Computed values

Q: What does rev-vdW-DF2 give for atomic F adsorbed on Si-terminated IrSi(011) (axes b < a < c) precovered with 15.3 Si per nm² (1.57 nm² cell) (remark: the surface itself rearranges; the layer is metastable)?
A: The nearest-neighbour F_ads–Si_surf distance is 1.62 angstrom.